Computed values

Ca₃Al₂Si₃O₁₂ (Ia-3d), ion: Mn4+ / r2SCAN+U, scaled to measurement / energy of Mn⁴⁺'s ²E line from r2SCAN+U: 1.81 eV